First-principles data

Task: estimate the CHGNet 0.3.0 (machine-learned potential) result for the (11-20) surface of ferroelectric LiTaO3 (R3c) (10.2 Å film).
Answer: surface formation energy 0.9 J/m^2

Q: What does DFT (PBE) give for B4P3N (P-43m)?
A: The B0 is 186 GPa.

Task: estimate the HSEsol result for Al3As2P (Cmc2_1) (remark: doubtful: it includes the strain energy of another functional's geometry).
Answer: mixing enthalpy with respect to P63mc AlP and P63mc AlAs 1.867 meV per atom

Task: estimate the DFT (LDA) result for substitutional Sb on the Pb site in Li2PbHfSe4 (Pmm2) (1 in 4).
Answer: computed maximum gap around the Fermi energy 0.478 eV and computed HOMO-LUMO gap 0.000 eV